We ran r2SCAN+rVV10 shifted to the HSE06 gap on RbK3Pa2Se6 in C2/m and found that its n_∞ is 2.12, its optical dielectric constant is 4.48, its refractive index at 589 nm is 2.24, its optical anisotropy Δn in the long-wavelength limit is 0.138, its birefringence at 589 nm is 0.195 and its direct-transition absorption onset at α = 1 × 10⁴ cm⁻¹ is 2.27 eV.
When Cs3Li2SnI9 in P-3m1 is calculated with r2SCAN+rVV10, the average volume per atom is 41.1 A^3/atom.
We ran r2SCAN+rVV10 on SrAcAsSe in R3m and found that its m_n* parallel to the (001) plane is 0.36 m₀ and its conduction-band effective mass along c is 0.35 m₀.
When Sr2MgPt3Ge4 in P-4m2 is calculated with r2SCAN, the DOS at E_F with SOC is 0.44 per eV per atom.
We ran r2SCAN on YMn2PN in Cmcm and found that its free-carrier plasma frequency is 2.17 eV, its root mean square (RMS) electron velocity on the Fermi surface is 2.35 ×10⁵ m/s, its ρ_0 × λ is 26.7 ×10⁻¹⁶ Ω m², its minimum unscreened plasma frequency is 1.37 eV, its highest plasma frequency ω_p in any direction is 2.51 eV and its resistivity–mean free path product along the best axis is 20.3 ×10⁻¹⁶ Ω m².
We ran r2SCAN on LaScPt in P4/nmm and found that its computed bandgap energy is 0.00 eV.
When Ca4Ga2Si5 in P2/m, monoclinic is calculated with r2SCAN, the computed bandgap energy is 0.00 eV.
We ran r2SCAN+rVV10 shifted to the HSE06 gap on AsOF in Cc, monoclinic and found that its n_∞ is 1.75, its optical dielectric constant is 3.05, its refractive index at 589 nm is 1.78, its optical anisotropy Δn in the long-wavelength limit is 0.108, its birefringence at 589 nm is 0.116 and its Abbe value is 36.
When La3Ga4Al2 in C2/m, monoclinic is calculated with r2SCAN, the average volume per atom is 24.4 A^3/atom.
We ran r2SCAN on Ac(HSO4)3 in P63 and found that its average QTAIM charge of Ac is 2.53 e, its average QTAIM charge of H is 0.65 e, its average QTAIM charge of S is 4.08 e and its average QTAIM charge of O is -1.39 e.
When BaCuMnS3 in Cmcm is calculated with r2SCAN, the sulfur 3p occupation number per atom is 5.1 and the centre of gravity of the occupied S 3p states with respect to the Fermi energy is -3.08 eV.
When Cs3K2TcO6 in C2/m, monoclinic is calculated with r2SCAN shifted to the HSE06 gap, the direct-transition absorption onset at α = 1 × 10⁴ cm⁻¹ is 3.02 eV, the computed blueshift of the absorption onset from the bandgap is 0.24 eV, the direct-transition absorption onset at α = 10 × 10⁴ cm⁻¹ is 3.14 eV, the optical absorption coefficient for vertical transitions at a wavelength of 589 nm is 0.00 per μm and the ideal solar cell efficiency η (thickness L = 0.5 μm, direct absorption) is 4.3 %.
We ran GW (G₀W₀@r2SCAN) on AsS2 in P21, monoclinic and found that its computed bandgap energy is 2.36 eV.
We ran r2SCAN on Fe2GaSi in P4/mmm, tetragonal and found that its ε′(633 nm) is 6.6 and its ε_2 at 633 nm is 22.
We ran r2SCAN on Hf2Cu2Ga3 in C2/m, monoclinic and found that its electric field gradient (EFG) V_zz at hafnium nuclei is -8.99 ×10²¹ V/m², its EFG asymmetry parameter η at the Hf site is 0.91, its Hf quadrupolar coupling constant C_Q (absolute value) is 732 MHz, its highest ν_NQR(Hf) is 143 MHz, its electric field gradient (EFG) V_zz at copper nuclei is 2.12 ×10²¹ V/m² and its EFG asymmetry parameter η at the Cu site is 0.14.
When Cs2(NO2)(NO3) in Ima2 is calculated with HSE06, the computed minimum direct band gap is 4.34 eV and the computed SOC-corrected band gap is 4.25 eV.